Hg₂ZnTe₃ (space group Cc, no. 9) by r²SCAN+rVV10 => formation energy -0.28 eV per atom
schafarzikite-type zinc antimonite, (210) surface plane by DFT (r2SCAN) => surface energy 0.39 J/m^2
MnCo₈ (space group I4/mmm, no. 139) by r²SCAN, for the best-conducting or the mean polarisation => energy ħω_pl of the lowest plasma resonance (highest-conductivity or mean polarisation) 12.00 eV
Cu₂ZnSnSe₂S₂ (space group C2, no. 5) by r²SCAN, at 300 K with vibrations => V(300 K) from r2SCAN with phonon contributions 21.63 A^3/atom
NaMnCl₄ (space group P2/c, no. 13), (100) surface plane by r²SCAN+rVV10 => surface energy 0.26 J/m^2
Nb₂Te₂Se (space group C2/m, no. 12) by DFT (LDA) => volume per atom 21.7 A^3/atom
BaGa2Se4 (space group P1) by hybrid DFT (HSE06) => calculated smallest direct gap 3.14 eV, theoretical density 4.74 g/cm³, energy above the convex hull of competing phases 55 meV atom⁻¹ [measured: BaGa2Se4 (SrAl2Se4 type, Cccm): density = 4.78 g/cm³ (directly measured density)]
VAu₅ (space group Cmmm, no. 65) by DFT (r2SCAN) => volume per atom 17.2 A^3/atom
LiPmTe₂ (space group P3m1, no. 156) by hybrid DFT (HSE06) (remark: 4f moments left out) => net magnetic moment μ 0.00 μ_B/atom
TlSc₄S₃ (space group P6₃/mmc, no. 194), (202̄3) surface plane by DFT (r2SCAN) => surface energy 1.08 J/m^2
Cu2NiSiO5 (space group C2/m) by Boltzmann equation in the hybrid HSE06 => relative weight of the Wigner coherence term in κ_lat at 300 K (BTE with the HSE06 hybrid functional) 8.67 %, mean frequency-normalised phonon linewidth at 300 K from HSE06 Boltzmann transport 2.92 %
LaZnPO (space group P4/nmm, no. 129) by AMSET without the carriers' screening of phonons (r²SCAN's bands fitted to HSE06's, with spin-orbit coupling) => fraction of hole scattering due to polar phonons in the pure crystal at 600 K 97 %, AMSET peak σS² along the most favorable axis divided by σS² along the least favorable axis at equal p-type doping and 600 K 15.3, p-type PF_max (AMSET, best axis, 600 K) 17.1 μW/(cm K²), σ (p = 10¹⁹ cm⁻³, 600 K, AMSET) 18 S/cm, hole drift mobility μ computed using AMSET at a carrier density of 10¹⁹ cm⁻³ and 600 K 11 cm²/(V s)